With rev-vdW-DF2, we obtain for SiH3SiHSiH3 on the Ni-terminated (100) surface of δ-Ni2Si (axes b < a < c) bearing 2.9 PF3 species per nm² (cell cross-section 1.05 nm^2) (remark: the layer rearranges into a higher form than its reference, and a lower one may exist; an adsorbate has partly split) a shortest bond from adsorbate Si to surface Ni of 2.26 Å, a shortest bond from adsorbate H to surface Ni of 1.54 Å, a shortest bond from adsorbate Si to surface Si of 2.67 Å, a longest Si-H bond length within the adsorbate of 1.75 Å and a longest Si-Si bond length within the adsorbate of 2.91 Å.